Within r²SCAN, a (001)-oriented surface of SrZn (Pnma, No. 62) (6.2 Å film) is found to have an electron work function of 2.7 eV.
Within HSE06, a (112̄0)-oriented surface of Ca₄Ag₂InGa (R3̄m, No. 166) (5.2 Å film) is found to have an electron work function of 3.0 eV.